Calculated properties

Q: What does mBEEF give for BiCsSeTe (R3m)?
A: The volume is 38.3 Å³ per atom.